{"formula": "Zn₅Pd₄Ru", "sg": "Pmmm", "xc": "r2SCAN", "electronic density of states at the Fermi level N(EF) [per eV per atom]": 0.29}
{"formula": "Ti6NbZn", "sg": "P4/mmm", "xc": "r2SCAN", "electronic density of states at the Fermi level N(EF) [per eV per atom]": 1.10}